DFT results

crystal	symmetry	system	functional	result
Heusler Pd2TiAl(2 1 1) slab	Fm-3m, cubic	-	r²SCAN	work function Φ 4.03 eV
Mo3CoPt2	Pmma	-	PBEsol	bulk modulus B_0 298 GPa
nickel titanium oxide (NiTi2O6)	P42/mnm, tetragonal	-	r²SCAN	bulk modulus B_0 231 GPa
O4 Y2	C2/m, monoclinic	-	r²SCAN	formation energy per atom -3.23 eV/atom
rubidium gallium arsenide (Rb3Ga5As14)	P23, cubic	-	HSE06	theoretical band gap E_g 0.77 eV
cobalt palladium oxide (Co2PdO4)	P-3m1, trigonal	(0001) surface	r²SCAN	surface formation energy 0.06 J m⁻²
Cl1 La4 P1 S10 Sc4(-1 2 1) slab	P1, triclinic	-	r²SCAN	surface formation energy 0.73 J m⁻²
thallium dysprosium indium selenide (TlDy2InSe4)	R-3m, rhombohedral	-	r²SCAN+rVV10	D_calc 7.09 g/cc; signed distance to the hull of all other phases (positive above) 19 meV atom⁻¹
Ge3 Hf1 O8	P2/c, monoclinic	-	r²SCAN	D_calc 7.48 g/cc; crystal binding energy relative to isolated atoms 5.66 eV/atom
niobium ruthenium silicide (NbRuSi2)	Pnma, orthorhombic	-	LDA	magnetic moment per atom 0.00 μB/atom
zinc hafnium oxide (ZnHf2O5)	Cmcm, orthorhombic	-	HSE06	theoretical smallest direct band-gap energy E_g,dir 5.76 eV
As1 Ca2 Ge2 La1 Mg2 O12	Ibca, orthorhombic	-	r²SCAN	magnetic moment per atom 0.00 μB/atom
scandium molybdenum nitride (ScMo2N4)	Pnnm, orthorhombic	-	r²SCAN	bulk modulus B_0 228 GPa
Ba1 Cu2 Ge1 S2 Se2	P3121, trigonal	-	an optimally tuned hybrid (PBE-based)	tuned short-range exact-exchange admixture 33.3 %; spread of the Wannier function used for tuning 2.61 Å²
Co2TiSi	Fm-3m	-	r²SCAN	transport spin polarization (negative if minority spins dominate) 100 %; smallest principal plasma frequency 2.99 eV; largest plasma energy ħω_p along any direction 2.99 eV; product of bulk resistivity and electron mean free path 25.0 10⁻¹⁶ Ω m²; ρλ figure of merit along the optimum axis 25.0 10⁻¹⁶ Ω m²; ρλ figure of merit along the least favorable axis 25.0 10⁻¹⁶ Ω m²
Ir2HfIn	Fm-3m	(211) surface	PBEsol	surface formation energy 1.78 J m⁻²